First-principles data

DFT-PBEsol run on trigonal Al2GaAs3 (aluminum gallium arsenide) (#156), (11-20)-oriented surface, thickness t = 6.0 Å finished: average distance from each atom to its closest neighbor = 2.451 angstrom, separation of the film's two opposite outermost atomic planes = 4.511 angstrom, shortest interatomic distance = 2.434 angstrom
DFT-PBEsol run on Ti2AlSi3 (Amm2), (010) surface, 3.6 Å film finished: average distance from each atom to its closest neighbor = 2.505 angstrom, separation of the film's two opposite outermost atomic planes = 4.065 angstrom, shortest interatomic distance = 2.398 angstrom
DFT-PBE run on GeSiO4 (C2221), (110) surface, 15.2 Å film finished: average distance from each atom to its closest neighbor = 1.664 angstrom, separation of the film's two opposite outermost atomic planes = 14.08 angstrom, shortest interatomic distance = 1.621 angstrom
PBE+D3(BJ) run on monoclinic As2Se3 (#14), two-dimensional (2D) nanosheet, 1 ML finished: average distance from each atom to its closest neighbor = 2.416 angstrom, height difference Δz between the highest and lowest atoms = 2.973 angstrom, lattice parameter a = 4.188 angstrom, cell length b = 12.07 angstrom